DFT results

Q: What does PET-OMat-S (machine-learned potential) give for In$_4$NAs$_3$ (Pmm2, no. 25) (in the In$_4$NP$_3$ lattice) (remark: without LO-TO splitting)?
A: The top zone-centre optical mode is 491 1/cm.